Calculated properties

The band of the bend of OH bonded to Si (mixed with the Si-O stretch of OH bonded to Si; motion of the slab's own bonds; the lower in wavenumber of 2 such; one mode per cell) at the reacting site before the step O-H* + SiMe3Cl → O-SiMe2Cl* + CH4 on amorphous SiO$_{2}$ with 4.1 OH/nm² (computational cell 1.5 nm² in area) was studied in r2SCAN+rVV10 (remark: not checked against measurements; one small patch, and a learned potential made the glass; less sure, as it couples to atoms that were held), where its infrared intensity per cell for polarization perpendicular to the surface equals 20 km/mol.

The band of the antisymmetric Ge-H stretch of GeH3 bonded to Si (2 modes per cell) at the reacting site after the step GeH4(g) → GeH3* + H* (at an adatom and the nearest rest atom (bare Si and bare Si)) on clean Si(111)-2×2 with adatoms (computational cell 1.5 nm² in area) was studied in GGA-PBEsol (remark: not checked against measurements; the product may have lower forms; rough, from few k-points), where its sum of the two in-plane components of the infrared intensity per cell equals 200 km/mol.

Within GGA-PBEsol, the band of the Ge-Cl stretch of Cl bonded to Ge (mixed with the motion of the slab's own bonds; 9 modes per cell) on Ge(111):Cl with one Cl on every atop site (computational cell 1.2 nm² in area) (remark: not checked against measurements) is found to have an infrared intensity per cell for polarization perpendicular to the surface of 48 km/mol.

Within GGA-PBEsol, the band of the symmetric C-H stretch of CH3 bonded to Si (the lower in wavenumber of 2 such; one mode per cell) at the reacting site after the step O-H* + SiMe2(NMe2)2 → O-SiMe2(NMe2)* + HNMe2 on hydroxylated m-HfO$_{2}$($\bar{1}$11) (2.3 terminal OH and 2.3 μ-OH per nm²) (computational cell 1.3 nm² in area) (remark: not checked against measurements; the product may have lower forms; rough, from few k-points) is found to have a sum of the two in-plane components of the infrared intensity per cell of 1.7 km/mol.

Within GGA-PBEsol, the band of the bend of OH bonded to Si (3 modes per cell) at the reacting site before the step O-H* + SiMe3(NMe2) → O-SiMe3* + HNMe2 on 4H-SiC(0001), with one OH on each top Si atom (1.0 nm² cell) (remark: not checked against measurements; an idealized termination; rough, from few k-points) is found to have a sum of the two in-plane components of the infrared intensity per cell of 480 km/mol.

Within GGA-PBEsol, the band of the N-H stretch of weakly hydrogen-bonded NH bonded to two Si (2 modes per cell) at the reacting site before the step N-H* + MoCl5 → N-MoCl4* + HCl on (0001) surface of β-Si$_{3}$N$_{4}$ bearing 6.0 NH$_{2}$ and 6.0 NH per square nanometer (computational cell 1.5 nm² in area) (remark: not checked against measurements) is found to have an infrared intensity per cell for polarization perpendicular to the surface of 37 km/mol.

Within rev-vdW-DF2, the band of the wag of NH2 bonded to Ga (mixed with the rock of NH2 bonded to Ga; the highest in wavenumber of 3 such; 6 modes per cell) on GaN(0001), with NH2 on three in four of the top Ga atoms and NH3 on the rest (1.0 nm² cell) (remark: not checked against measurements; the slab has an unscreened polarization field) is found to have an infrared intensity per cell for polarization perpendicular to the surface of 46 km/mol.

The band of the symmetric Si-Cl stretch of Cl bonded to Si (mixed with the Si-Si stretch of SiH bonded to two Cl and Si; one mode per cell) at the reacting site after the step SiH2Cl2(g) → SiHCl2* + H* (at the two atoms of one dimer (bare Si and bare Si)) on clean Si0.25Ge0.75(001)-2×1 (computational cell 2.5 nm² in area) was studied in rev-vdW-DF2 (remark: not checked against measurements; the product may have lower forms), where its infrared intensity per cell for polarization perpendicular to the surface equals 21 km/mol.

The band of the Ge-H stretch of GeH bonded to Ge and two Si (one mode per cell) at the reacting site before the step Si-H* + MoO2Cl2 → Si-MoO2Cl* + HCl on Si0.5Ge0.5(100)-(2×1), with one H on each dimer atom (1.2 nm² cell) was studied in GGA-PBEsol (remark: not checked against measurements; one random arrangement of the alloy), where its infrared intensity per cell for polarization perpendicular to the surface equals 14 km/mol.

The band of the bend of OH bonded to two Al and Hf (the lower in wavenumber of 2 such; 2 modes per cell) at the reacting site after the step O-H* + HfCl4 → O-HfCl3* + HCl on hydroxylated α-Al2O3(0001), with 15.3 bridging OH per nm² (1.4 nm² cell) was studied in GGA-PBEsol (remark: not checked against measurements; the product may have lower forms), where its infrared intensity per cell for polarization perpendicular to the surface equals 16 km/mol.

The band of the Al-Cl stretch of Cl bonded to Al and Ru (one mode per cell) at the reacting site after the step AlCl3 → AlCl2* + Cl* on uncovered (0001) face of ruthenium (computational cell 1.0 nm² in area) was studied in rev-vdW-DF2 (remark: not checked against measurements; the product may have lower forms), where its infrared intensity per cell for polarization perpendicular to the surface equals 5.0 km/mol.